Computed values

We ran HSE06 on r²SCAN geometries on one extra Ru atom in phosphosilicate glass whose P:Si atomic ratio is 1:8 (q = +3, EF = Eg/2 above the VBM, average of the lowest-energy sites of all cells) (remark: not checked against measurements; the glass is a bond-switching model) and found that its formation energy with μ_Ru set to the energy of an isolated Ru atom is 2.30 eV.
We ran rev-vdW-DF2 on the reaction 2 MoOCl3(g) + 4 HI(g) → Mo(s) + MoO2Cl2(g) + 2 I2(g) + 4 HCl(g) (remark: this method missed its lab check, putting depositions too far uphill) and found that its ZPE-uncorrected reaction energy (electronic energies only) is 0.37 eV, its Gibbs free energy of reaction at 200 °C and 1 bar partial pressure of each gas is 0.26 eV, its Gibbs free energy of reaction at 300 °C and 1 bar partial pressure of each gas is 0.21 eV and its Gibbs free energy of reaction at 400 °C and 1 bar partial pressure of each gas is 0.18 eV.
We ran HSE06 on r²SCAN geometries on Te-substituted Si3Ge (P-4m2, 2.08% of Si atoms replaced, dopant density 7.5×10²⁰ cm⁻³) (ordered alloy, periodic array of neutral dopants, site beside 2 Si and 2 Ge, at the undoped r2SCAN lattice, site symmetry mm2, no spin-orbit coupling) (remark: this method missed its lab check; another form is close in energy, and other methods may prefer it) and found that its calculated change in Eg with doping (host-like valence edge to host-like conduction edge) is -0.042 eV.
We ran r²SCAN ΔSCF on r²SCAN+rVV10 geometries on a Cl atom (in C3H7Cl2Si; bonded to Si, and to Cu of the surface) of reacted Si(nPr)Cl3 (split into C3H7Cl2Si (on Cu) and Cl (on Cu)) on bare Cu(111) slab (surface coverage 1.14 nm⁻²) (remark: its lab check passed, but had no case like this; other products may be lower) and found that its Cl 2p3/2 BE (vs. EF, one-point calibration to experiment) is 198.99 eV.
When P_Hf in monoclinic HfO2 (space group P2_1/c) (charge 0, spin 1/2, about C1 symmetry, nucleus: O with 1 P at 1.59 Å and 2 Hf at 2.19 to 2.22 Å, 1.59 Å from the atom with the most spin) is calculated with r²SCAN on HSE06 geometries (remark: this charge is never the stable one), the electric quadrupole interaction constant eQV_zz/h of O-17 is -5.17 MHz and the N↑ − N↓ in the atom's Voronoi cell is 0.073 electrons.
When Sb on Ga's site in wurtzite GaN (space group P63mc) (net spin 0 μB at charge +2 and 1 μB at charge +1) is calculated with DD-r²SCAN (remark: from an extrapolated curve; such values missed their lab check), the structural relaxation energy of the q = +1 state from the atomic positions of the q = +2 state is 0.66 eV and the Huang–Rhys factor on the q = +1 potential energy surface, starting from the q = +2 structure is 15.
We ran PBEsol on the surface step with line direction [1-10] on the (110) plane of MoSi2 (C11b structure, unreconstructed, one layer high, from the vicinal (1 1 -1) surface with terraces 7.8 Å wide, lowest-energy edge termination in PBEsol at midway chemical potentials, whose least coordinated atom is Si with 5 neighbours, with 1 more Si atom per period than the crystal and its terraces would have, for the Mo atom with 9 neighbours within 3.13 Å) and found that its displacement Δz from the ideal bulk site along the outward normal of the vicinal surface is -0.05 Å, its average relative bond-length change Δd/d_bulk is -1.0 % and its centre of the occupied d band (εd − EF) is -2.60 eV.
When polar o-HfO2 with 12.5% of the cations replaced by Al, placed by filling adjacent cation planes normal to its b axis in turn, and 3.12% of the O sites vacant for compensation (Hf28Al4O62 cell at zero stress, coherent polarization reversal in which polar layers become spacers and vice versa) is calculated with PBEsol (remark: not checked against measurements; includes an atom's hop to another site; another path to the same state is lower), the ferroelectric switching barrier is 83.3 meV per formula unit.
We ran transition-state theory on rev-vdW-DF2//r²SCAN+rVV10 on the reaction HfCp(NMe2)3 → C11H22HfN3* + H* (by C-H scission; HfCp(NMe2)3 = (cyclopentadienyl)tris(dimethylamido)hafnium) at a full inhibitor layer of ethanol (bound by EtOH → C2H5O* + ½ H2; 5.7 per nm²) on Ru(0001) (clean surface) (1.57 nm² surface unit cell, gas-phase pressure of 10 Pa) (remark: not checked against measurements; a product has no bond to the surface, and might desorb; an unconfirmed saddle; the inhibitors move aside, over an unknown barrier; with estimated vibrations) and found that its log10 of the back-reaction rate constant in s⁻¹ at 250 °C is 10.9.
We ran LC-ωPBE-D3(BJ)/SMD//B3LYP-D4 on the aqueous cleavage of the Si-C bond of Si(OH)3-CH2SiH3 (a cluster model of SiC or SiCO) by OH⁻ with N(CH3)4⁺ (associative mechanism, 3 additional explicit waters, preformed etchant complex at 1 mol/L) (remark: this method missed its lab check; the change with temperature is unreliable) and found that its log10 of the per-bond transition state theory rate in s⁻¹ at 80 °C with 1 M preformed etchant complex is -4.5.
When a surface Al atom (bonded to 2 F and 2 O; 1.6 Å below the surface's top heavy atom; one of 7 alike) of fluorinated α-Al2O3(0001), with 5.1 terminal F and 5.1 bridging F per nm² is calculated with PBEsol ΔSCF on r²SCAN+rVV10 geometries (remark: its lab check passed, but had no case like this; its calibration, in a metal, may not carry over), the vacuum-referenced Al 2p3/2 core-level binding energy calibrated against one experimental peak is 82.52 eV.
When aluminum and niobium co-doped ZrO2, monoclinic P21/c polymorph, 12.5% and 12.5% of cation sites respectively (cell and ions relaxed to zero stress, single Zr24Al4Nb4O64 SQS cell) is calculated with LDA (remark: not checked against measurements), the relative energy with respect to the ferroelectric Pca2_1 phase is -50.6 meV per formula unit.
We ran LAK on r²SCAN geometries on a Zn atom (bonded to 4 O; to 5 O without the defect; 3.06 Å from the defect) at an O vacancy (charge +2; the missing O was bonded to 2 In and 1 Ga; nearest metals Ga at 2.4 Å, In at 2.5 Å, In at 2.5 Å, Ga at 3.0 Å and Zn at 3.1 Å) in glassy InGaZnO4 (remark: such values missed their lab check; a learned potential made the glass) and found that its ⁶⁷Zn NMR quadrupolar coupling parameter C_Q is 31.3 MHz.
When one fluorine atom captured by a single vacancy in Ag (space group Fm-3m) (fluorine with 12 Ag in its first coordination shell) is calculated with r²SCAN+rVV10 on rescaled r²SCAN geometries (remark: not checked against measurements; it has a very soft mode at the vacancy, so its vibrations are rough), the zero-point-corrected vacancy binding energy E_bind of interstitial F (ZPE from r2SCAN, positive when binding is favorable) is 1.45 eV.
We ran LDA on wurtzite GaN with Mg on 8.33% of the cation sites and Hf on 8.33% of the cation sites (stress-free, one quasi-random Ga40Mg4Hf4N48 cell, lowest unconstrained path found for polarization reversal in 48 formula units) (remark: not checked against measurements) and found that its ferroelectric switching barrier is 102.5 meV per formula unit.
When the (Ga_Si–C_O) defect complex in low quartz (SiO2) (charge -1, spin 1, about C1 symmetry, nucleus: O with 2 Si at 1.62 to 1.63 Å, 2.75 Å from the atom with the most spin) is calculated with PBEsol on HSE06 geometries, the isotropic ¹⁷O hyperfine constant A_iso is -0.78 MHz, the ¹⁷O anisotropic HFCC A_aniso (A∥ = A_iso + 2A_aniso) is -1.87 MHz, the electric quadrupole interaction constant eQV_zz/h of O-17 is -4.66 MHz and the N↑ − N↓ in the atom's Voronoi cell is 0.029 electrons.
We ran HSE06-D3(BJ)//r²SCAN+rVV10 on the reaction O-H* + HfCp(OMe)3 → O-Hf(OMe)3* + CpH (HfCp(OMe)3 = (cyclopentadienyl)trimethoxohafnium) on amorphous MoO3 slab with a surface OH density of 4.1 per nm², modeling the native oxide on molybdenum (1.46 nm² surface unit cell) (remark: r2SCAN+rVV10 missed its lab check on barriers; one patch of a glass that a learned potential made) and found that its ΔE‡ relative to the separated reactants is -0.46 eV.
When a C atom (in C8H24N4Zr; bonded to 3 H and N; one of 8 alike) of reacted Zr(NMe2)4 (split into C6H18ClN3Zr (with Cl from the slab, with no bond to the surface) and C2H6N (on Si)) on Si(100)-(2×1) with two Cl atoms per dimer, one at each end (surface coverage 0.85 nm⁻²) is calculated with r²SCAN ΔSCF on r²SCAN+rVV10 geometries (remark: its lab check passed, but had no case like this; other products may be lower), the C 1s binding energy (referenced to the vacuum level of the adsorbate-free surface, calibrated to one measured line) is 291.01 eV.
We ran r²SCAN+rVV10 on a surface Ir atom (bonded to 9 Ir, and to N of the adsorbate; 0.1 Å above the adsorbate-free surface's top heavy atom) beside intact adsorbed pyridine on bare Ir(111) slab (surface coverage 0.98 nm⁻²) and found that its minimum bond distance r_min(Ir–Ir) is 2.71 Å, its largest bond length d(Ir–Ir) is 2.78 Å and its distance from surface Ir to the bonded N atom of the adsorbate is 2.14 Å.
We ran ωB97M-V//ωB97X-D3(BJ) on the gas-phase dissociation HC3N → C2H + CN (parent molecule: cyanoacetylene) (remark: not checked against measurements; unsure, as CCSD(T) disagrees) and found that its bond dissociation energy at 0 K is 6.90 eV.
We ran r²SCAN+rVV10 on H2O2 adsorbed on bare monoclinic ZrO2(-111) (coverage 0.75 per nm², intact) (remark: at best metastable, as a reacted form is lower in r2SCAN+rVV10) and found that its E_def,surf is 0.29 eV, its adsorbate preparation energy is 0.19 eV, its E_int between the deformed adsorbate and surface is -1.98 eV, its non-local dispersion part of the adsorption energy is -0.20 eV, its ΔZPVE upon adsorption is 0.05 eV and its highest harmonic vibrational frequency of the adsorbate is 3275 cm-1.
We ran TASK on an As DB (neighbors: 2 Ga, 1 In) with F added, close to the interface between Al2O3 and In0.5Ga0.5As(110) (1.0 Å into In0.5Ga0.5As from interface 2, bottom In0.5Ga0.5As (110) face / Al2O3) (remark: one site in one model; a lower structure may be missing; the passivant also bonds to other atoms; the passivant doesn't stay bonded at the defect; the defect moves or rebonds away from this site; the same calculation in HSE06 missed its lab check) and found that its trap energy ET − EV for the 0/-2 transition, with respect to the In0.5Ga0.5As valence band is 0.14 eV.
We ran r²SCAN+rVV10//rev-vdW-DF2 on the reaction CoCp(CO)2(g) + 6 SiH2Cl2(g) → CoSi2(s) + 4 SiHCl3(g) + 5/2 C2H2(g) + 2 CO(g) + 4 H2(g) (remark: this method missed its lab check, putting depositions too far uphill) and found that its ZPE-uncorrected reaction energy (electronic energies only) is 5.40 eV, its Gibbs free energy of reaction at 200 °C and 1 bar partial pressure of each gas is 1.63 eV, its Gibbs free energy of reaction at 300 °C and 1 bar partial pressure of each gas is 0.94 eV and its Gibbs free energy of reaction at 400 °C and 1 bar partial pressure of each gas is 0.24 eV.
When Al_Sn in rutile SnO2 (charge state -1, free-carrier scattering neglected, defect concentration 1 × 10²⁰ cm⁻³, directionally averaged) is calculated with r²SCAN + T-matrix and Boltzmann transport (remark: this method missed its lab check on dopants that give free carriers; the defect's scattering is probably a little low), the 200 K lattice thermal conductivity is 59.3 W/(m K), the 400 K lattice thermal conductivity is 28.6 W/(m K) and the 600 K lattice thermal conductivity is 18.8 W/(m K).